{"formula": "SrAuIn3", "sg": "I4mm", "case": "(101) surface", "xc": "r²SCAN", "surface energy [J m⁻²]": 0.7}
{"formula": "Ba₅Nb₂O₁₁ (001)", "sg": "No. 15", "xc": "r²SCAN", "surface energy [J m⁻²]": 0.6}
{"formula": "orthorhombic In₂Ba₂O₅ (110)", "xc": "r²SCAN", "remark": "may be polar", "surface energy [J m⁻²]": 1.3}
{"formula": "kagome-staircase V₂Ni₃O₈ (111)", "xc": "r2SCAN+U+rVV10", "surface energy [J m⁻²]": 1.4}